Simulation summary

compound & case & method & remark & ¹⁷O QCC (C_Q) [MHz] \\
\hline
amorphous InGaZnO4 & O atom (bonded to 4 Zn at 1.93 to 2.12 Å), defect-free, quenched sample 8 & LAK on r2SCAN geometries & such values missed their lab check; a learned potential made the glass & 3.21 \\